Q: What does the study of doping limits (r2SCAN, against HSE06's band edges) give for CdZn₂Sn₃O₉ in P3c1?
A: The p-type Fermi-level pinning energy above the valence-band maximum is 1.87 eV.

Task: estimate the r²SCAN result for the (010) surface of GeSiB6 in Imma.
Answer: surface energy per unit area 1.99 J/m2